DFT results

[DFT-HSE06] Tc₂O₅F₄ [#14]: theoretical energy gap = 3.48 eV
[r2SCAN+rVV10] C₁₈H₁₇BrN₂O₂ [#4]: theoretical energy gap = 3.31 eV
[DFT-HSE06] FeO₅S [#15]: theoretical energy gap = 1.82 eV
[DFT-HSE06] CoLiCsBr₄ [#11]: theoretical energy gap = 3.70 eV
[DFT-HSE06] MnPb₄Sb₃O₁₃ [#8]: theoretical energy gap = 1.88 eV
[DFT-r2SCAN] Al₄AuSr [#63]: theoretical energy gap = 0.00 eV
[DFT-HSE06] In3GaO6 [Cmc21]: theoretical energy gap = 2.24 eV
[DFT-HSE06] Fr₃Cl₂F [#164]: theoretical energy gap = 5.67 eV
[DFT-HSE06] Rb5TaS4F2 [Amm2]: theoretical energy gap = 4.03 eV
[r2SCAN+rVV10] PdC10N2H8Cl4 [P-1]: theoretical energy gap = 2.19 eV
[DFT-HSE06] Ni₄MgNdH₇ [#216] (remark: 4f levels left out): theoretical energy gap = 0.69 eV
[DFT-HSE06] C₁₃H₁₉ClGeN₂ [#2]: theoretical energy gap = 2.86 eV
[DFT-HSE06] elpasolite GdLiCs₂Br₆: theoretical energy gap = 5.08 eV
[GW (G₀W₀@r2SCAN)] Ga₄CdP₄S [#160]: theoretical energy gap = 2.41 eV
[DFT-HSE06] TiNpNaO₆ [#163]: theoretical energy gap = 3.05 eV
[DFT-HSE06] Pb2Sb2Te5 [P-3m1]: theoretical energy gap = 0.69 eV